Simulation summary

An In atom (bonded to 6 O; to 5 O without the defect; 3.83 Å from the defect) at interstitial H (charge -1; as H on metal; nearest metals Ga at 1.6 Å, Zn at 2.0 Å, Ga at 2.8 Å, In at 3.0 Å and Ga at 3.3 Å) in non-crystalline InGaZnO4 was studied in HSE06 on r2SCAN geometries (remark: such values missed their lab check, which had only other elements; a learned potential made the glass; usually not the lowest form at this charge; includes a lasting rearrangement of the glass), where its ¹¹⁵In nuclear quadrupole coupling constant (C_Q) equals 247 MHz.

An In atom (bonded to 5 O at 2.10 to 2.23 Å) in amorphous In-Ga-Zn oxide (In:Ga:Zn = 4:1:1) (defect-free, quenched sample 3) was studied in r2SCAN meta-GGA (remark: such values missed their lab check, which had only other elements; a learned potential made the glass), where its ¹¹⁵In nuclear quadrupole coupling constant (C_Q) equals 292 MHz and its EFG asymmetry parameter η equals 0.55.

An In atom (bonded to 5 O; 2.86 Å from the defect) at an O vacancy (charge +2; the missing O was bonded to 3 In; nearest metals In at 2.4 Å, In at 2.6 Å, In at 2.9 Å, In at 2.9 Å and Zn at 3.2 Å) in amorphous 10:1:1 indium-gallium-zinc oxide was studied in HSE06 on r2SCAN geometries (remark: such values missed their lab check, which had only other elements; a learned potential made the glass), where its ¹¹⁵In nuclear quadrupole coupling constant (C_Q) equals 136 MHz.

An In atom (bonded to 5 O; 2.80 Å from the defect) at interstitial H (charge -1; as H on metal; nearest metals In at 1.9 Å, In at 2.0 Å, In at 2.8 Å, In at 2.8 Å and In at 3.1 Å) in non-crystalline In2O3 was studied in r2SCAN meta-GGA (remark: such values missed their lab check, which had only other elements; a learned potential made the glass; usually not the lowest form at this charge; includes a lasting rearrangement of the glass), where its ¹¹⁵In nuclear quadrupole coupling constant (C_Q) equals 336 MHz and its EFG asymmetry parameter η equals 0.60.

An In atom (bonded to 6 O at 2.10 to 2.21 Å) in amorphous 2:1:1 indium-gallium-zinc oxide (pristine, quenched model 7) was studied in LAK on r2SCAN geometries (remark: such values missed their lab check, which had only other elements; a learned potential made the glass), where its ¹¹⁵In nuclear quadrupole coupling constant (C_Q) equals 100 MHz.

Within HSE06 on r2SCAN geometries, an In atom (bonded to 6 O; 3.05 Å from the defect) at interstitial H (charge +1; as a hydroxyl; nearest metals Ga at 2.3 Å, In at 2.6 Å, In at 2.8 Å, In at 3.0 Å and In at 3.0 Å) in In-Ga-O in the amorphous phase (In:Ga at. ratio 3:1) (remark: such values missed their lab check, which had only other elements; a learned potential made the glass) is found to have a ¹¹⁵In nuclear quadrupole coupling constant (C_Q) of -399 MHz.